{"formula": "Ir6ZrHfB", "sg": "F-43m, cubic", "xc": "MACE-MPA-0 (machine-learned potential)", "formation energy from the elements [eV atom⁻¹]": -0.84}
{"formula": "(1 0 0)-oriented AuRuLa4 surface", "sg": "C2/c, monoclinic", "case": "8.3 Å slab", "xc": "r²SCAN+SOC", "remark": "doubtful: it includes the strain energy of another functional's geometry", "surface formation energy [J m⁻²]": 0.85}
{"formula": "(1 0 0)-oriented BiNa2Rb surface", "sg": "Pmmn, orthorhombic", "case": "10.9 Å slab", "xc": "HSE06", "EA [eV]": 2.87}
{"formula": "Hf4BaS8", "sg": "R-3m, rhombohedral", "case": "Cl atom occupying a S lattice site (Cl_S) (site 2 of 2), sublattice concentration 1/16", "xc": "vdW-DF-cx", "remark": "doubtful: it includes the strain energy of another functional's geometry", "energy of substitution [eV]": 0.45}
{"formula": "Ga6Ti10N", "sg": "P-31m, trigonal", "case": "Al atom occupying a Ga lattice site (Al_Ga), Al doping level: 16.7%", "xc": "LDA", "density of electronic states g(E) within roughly 0.4 eV on either side of the Fermi level [states/eV per atom]": 0.952}
{"formula": "Zn6Y2Ge3", "sg": "P31m, trigonal", "xc": "EV93", "density of electronic states g(E) within roughly 0.4 eV on either side of the Fermi level [states/eV per atom]": 0.179}
{"formula": "SrNi2Ge2", "sg": "I4/mmm", "case": "(101) surface, 3.8 Å film", "xc": "r2SCAN", "average nearest-neighbour interatomic distance [angstrom]": 2.392, "slab thickness between the outermost nuclei [angstrom]": 3.103, "separation of the closest pair of atoms [angstrom]": 2.256}
{"formula": "ordered W0.5Mo0.5S0.5Se1.5", "sg": "P2_1/m, monoclinic", "case": "isolated sheet, 1 monolayer", "xc": "LDA", "remark": "doubtful", "EA [eV]": 4.22}
{"formula": "PdCoRh2Sc4", "sg": "C2/m, monoclinic", "xc": "BEEF-vdW", "density of electronic states g(E) within roughly 0.4 eV on either side of the Fermi level [states/eV per atom]": 0.604}
{"formula": "Al2CrTi3C2", "sg": "P3m1, trigonal", "case": "neutral vacant Al site (Vac_Al) (next to 6 Al, 3 Cr and 3 Ti), cell size N_atoms = 32", "xc": "mBEEF", "density of electronic states g(E) within roughly 0.4 eV on either side of the Fermi level [states/eV per atom]": 0.428, "spin polarization ratio near the Fermi energy [%]": 4.62, "M_tot per cell [μ_B]": 6.91, "highest spin moment of any atom [μ_B]": 2.147}
{"formula": "(1 1 0)-oriented CuAgLa2 surface", "sg": "P4/mmm, tetragonal", "case": "5.2 Å slab", "xc": "HISS", "density of electronic states g(E) within roughly 0.2 eV on either side of the Fermi level [states/eV per atom]": 1.052}
{"formula": "Hf2TaNbCr2N6", "sg": "C2", "xc": "MS1", "remark": "doubtful: it includes the strain energy of another functional's geometry", "formation energy from the elements [eV atom⁻¹]": -1.06}
{"formula": "(1 0 1)-oriented La4Ca3 surface", "sg": "I4/mmm, tetragonal", "case": "11.1 Å slab", "xc": "r²SCAN+D3(BJ)+SOC", "remark": "doubtful: it includes the strain energy of another functional's geometry", "surface formation energy [J m⁻²]": 0.81}
{"formula": "(11-20)-oriented GaTi4C2S surface", "sg": "P-6m2, hexagonal", "case": "6.2 Å slab", "xc": "HSE06", "work function [eV]": 3.44}
{"formula": "Ca2CdSbBr3", "sg": "P4/mmm", "xc": "mBEEF", "theoretical E_g [eV]": 0.00}
{"formula": "SnCd2O4", "sg": "C2/m, monoclinic", "xc": "MACE-MPA-0 (machine-learned potential)", "lowest optical phonon frequency at Γ (imaginary shown as negative) [cm⁻¹]": 68.51}